Calculations on Li₂MnO₂ in No. 164 (+1% uniaxial strain along [0001]) with DFT (PBEsol) yield a lowest optical phonon frequency at Γ (imaginary shown as negative) of 155.3 cm⁻¹.

With DFT (PBEsol), we obtain for Li₂SnF₆ in No. 162 (+1% uniaxial strain along [11-20], other dimensions held) an electron band mass of 0.79 m₀.

Calculations on tetragonal ZrO₂ with DFT (PBEsol) yield a C11 of 372.6 GPa, a C12 of 223.3 GPa, a C13 of 65.36 GPa, a C33 of 311.5 GPa and a C44 of 34.14 GPa.

With DFT (PBE), we obtain for K2NiF4-type Sr₂RuO₄ (-0.8% biaxial strain in the (001) plane) an out-of-plane strain ε⊥ for the (001) orientation of 0.521 %.

Calculations on ordered Ba₀.₅Ca₀.₅ZrO₃ in No. 44 with RPBE yield an electron band mass of 1.02 m₀.

With PET-OMAD-S+D3(BJ) (machine-learned potential), we obtain for ordered GaP₀.₅As₀.₅ in No. 156 (on the lattice of In2PAs) a C44 of 28.63 GPa, an isotropic Poisson ratio (VRH) of 0.023, a longitudinal sound speed in the polycrystalline material of 4.067 km/s, a polycrystalline transverse sound velocity of 2.842 km/s and a θD from the mean sound velocity of 310.2 K.

With r2SCAN meta-GGA, we obtain for Cd₂Ga₂O₅ in No. 164 (at 6 GPa) a calculated minimum direct band gap of 1.469 eV.

Calculations on tetragonal LiYO2 in I41/amd with TPSS (remark: doubtful) yield a hole effective mass mh* harmonically averaged over directions of 0.929 m₀.